Calculated properties

aluminum on the gallium site with added hydrogen near the interface of a-SiO₂ on a-InGaZnO₄ (0.3 Å from interface 1 on the amorphous InGaZnO₄ side) was studied in r2SCAN meta-GGA (remark: one site in one model; not checked against measurements), where its binding energy (positive if bound) relative to interstitial H 6.0 Å into the amorphous InGaZnO4 (Fermi level at the VBM of amorphous InGaZnO4) equals 0.09 eV, its binding energy (positive if bound) relative to interstitial H 6.0 Å into the amorphous InGaZnO4 (Fermi level at mid-gap of amorphous InGaZnO4) equals 0.09 eV and its binding energy (positive if bound) relative to interstitial H 6.0 Å into the amorphous InGaZnO4 (Fermi level at the CBM of amorphous InGaZnO4) equals 0.09 eV.